Calculated properties

MN12-SX gives HfZrS2Se2 (Cm, #8) a calculated lowest direct band-gap energy E_dir of 1.532 eV.
HSE12 predicts that Mg2NH (R-3m, #166) has a calculated lowest direct band-gap energy E_dir of 3.563 eV.
r²SCAN gives Na2LiTlI4 (Cmmm) (-1% biaxial strain in the (010) plane) a calculated lowest direct band-gap energy E_dir of 3.731 eV.
r2SCAN0 predicts that Cd2Si2PSbAs2 (C2, #5) (-1% uniaxial strain parallel to [010]) has a calculated lowest direct band-gap energy E_dir of 2.174 eV, a strain-induced change in total energy of 0.541 meV/atom and a tension-positive uniaxial stress of -0.710 GPa.